First-principles data

Q: What does PBEsol give for cubic MoCo2 [Fd-3m, #227] (ε_[001] = -0.75%, uniaxial)?
A: The density of states within about 0.2 eV of the Fermi energy is 1.656 states/eV per atom, the spin polarisation near the Fermi level is -19.90 %, the largest local magnetic moment (spin contribution) is 0.580 μ_B, the strain energy per atom is 0.702 meV per atom and the uniaxial tensile stress (negative in compression) is -2.473 GPa.

Task: estimate the PET-OMAD-S (machine-learned potential) result for orthorhombic ZrSi3Ge4 [Pmm2, #25].
Answer: minimum optical phonon frequency ω_min at the Γ point (imaginary modes negative) -40.99 1/cm

Q: What does PET-OMat-S (machine-learned potential) give for rhombohedral NbSiC2 [R3m, #160]?
A: The bulk modulus K is 184 GPa.

Q: What does PBEsol give for rhombohedral NiAl2B6 [R-3m, #166]?
A: The density of states within about 0.2 eV of the Fermi energy is 0.291 states/eV per atom.

Task: estimate the LDA result for monoclinic HfTi2NbN4 [P2/m, #10].
Answer: density of states within about 0.2 eV of the Fermi energy 0.414 states/eV per atom

Q: What does MACE-MPA-0 (machine-learned potential) give for orthorhombic Pd3Zn3As2 [Pmm2, #25] (remark: without LO-TO splitting)?
A: The highest optical phonon frequency at Γ is 170 1/cm.

Q: What does PET-MAD-S 1.6+D3(BJ) (machine-learned potential) give for hexagonal MoWS2Se2 [P-6m2, #187] ((0001)-plane biaxial strain: +1.5%)?
A: The strain energy per atom is 7.392 meV per atom and the mean in-plane normal stress in the tension-positive convention is 3.900 GPa.

Q: What does PBEsol give for BaCaF4 [R-3m] (-0.75% biaxial strain in the (11-20) plane) (remark: doubtful)?
A: The hole effective mass m_h* harmonically averaged over directions is 3.394 m_e.

Task: estimate the r2SCAN+rVV10 result for trigonal Ag7In3 [P3m1, #156] ((0001)-plane biaxial strain: -1.5%).
Answer: computed band gap E_g 0.00 eV

Q: What does AM05 give for rhombohedral CoPdSi4 [R-3m, #166] (ε_[0001] = -1%, uniaxial) (remark: doubtful: the average over energy may be far from the value at the Fermi level itself, and can even change the other way)?
A: The density of states within about 0.4 eV of the Fermi energy is 0.227 states/eV per atom.

Q: What does PBEsol give for cubic Ni2InSb [Fm-3m, #225] (P = 4 GPa)?
A: The density of states within about 0.2 eV of the Fermi energy is 0.497 states/eV per atom and the ⟨v_F⟩ is 4.729 10⁵ m/s.

Task: estimate the PBE+rVV10L result for Zn2BiBr [R3m].
Answer: volume per atom 31.4 Å^3/atom

Task: estimate the PBE result for hexagonal ZrCo6Ge6 [P6/mmm, #191].
Answer: density of states within about 0.4 eV of the Fermi energy 0.769 states/eV per atom

Task: estimate the PBE result for trigonal ZrTiMoN3 [P3m1, #156].
Answer: volume per atom 10.6 Å^3/atom

Task: estimate the PBEsol result for hexagonal Au2Ag [P63/mmc, #194].
Answer: volume per atom 17.1 Å^3/atom

Task: estimate the PBEsol result for TiNbGe2Si2 [F222] (on the lattice of TiVGe2Si2).
Answer: density of states within about 0.2 eV of the Fermi energy 0.247 states/eV per atom